1. orthorhombic PbInTiS4 (#62): r2SCAN meta-GGA (remark: the magnetic order is undecided) total magnetic moment per atom 0.1 μB per atom
2. AgCrVO4 (P-1): r2SCAN+U E_form -1.9 eV per atom
3. ZrMo2O6 (Pnnm): r2SCAN meta-GGA atomic volume 11 Å^3/atom
4. monoclinic Ni2Ga2O5 (#3): r2SCAN+U ρ 6.27 g/cc, decomposition energy ΔEd (compound minus competing phases) 41 meV atom⁻¹